Q: What does r2SCAN+rVV10 give for Ba₄Bi₂O (I4mm)?
A: The calculated density is 6.29 g cm⁻³, the decomposition energy ΔEd (compound minus competing phases) is -60 meV atom⁻¹ and the crystal binding energy relative to isolated atoms is 4.14 eV atom⁻¹.

Q: What does r2SCAN give for NbMn (Pm-3m)?
A: The shear modulus is 106 GPa and the tensile modulus is 277 GPa.

Q: What does r2SCAN give for a TbZrB₄(10-12) slab (P6/mmm)?
A: The surface energy γ is 2.37 J/m².

Q: What does r2SCAN give for a Ba₃ZnAl₄(120) slab (Pmmn)?
A: The WF is 1.76 eV.

Task: estimate the r2SCAN result for MgHf₂N₃ (Immm).
Answer: shear modulus 178 GPa and tensile modulus 427 GPa

Q: What does isotropic Eliashberg theory in r2SCAN give for δ-NiIn (Pm-3m)?
A: The superconducting critical temperature Tc from the isotropic Eliashberg equations is 0.0 K.

Task: estimate the r2SCAN result for Nd3Rh3Si (C2/m).
Answer: atomic volume 21.8 Å³ per atom

Q: What does r2SCAN+rVV10 give for In4BiAs3 (P-43m)?
A: The calculated density is 6.10 g cm⁻³, the decomposition energy ΔEd (compound minus competing phases) is 37 meV atom⁻¹, the crystal binding energy relative to isolated atoms is 3.03 eV atom⁻¹ and the density of states at the Fermi energy is 0.00 per eV per atom.

Q: What does r2SCAN, for the best-conducting or the mean polarisation give for Ti₆In₂O (C2/m) (remark: above a zero of ε1 at 0.18 eV that is too damped to count)?
A: The lowest plasmon energy for the most conductive or the average polarisation is 14.41 eV.

Q: What does HSE06 give for GeSe₂ (C2/c)?
A: The calculated energy band gap is 1.92 eV.
In experiments on GeSe2 (amorphous), the optical gap is 2.2 eV (optical absorption).

Q: What does r2SCAN+rVV10 give for SrSnO₂ (Pmmn)?
A: The atomic volume is 20.5 Å³ per atom.

Task: estimate the r2SCAN result for the (101) surface of YPd2B2C (I4/mmm).
Answer: WF 2.84 eV